DFT results

DFT (r2SCAN) predicts that the Pb impurity in Cu at T = 400 K has a grain boundary segregation free energy of -0.914 eV, an E_seg at the most stable site of -1.33 eV and a solute misfit volume of 14.3 Å³.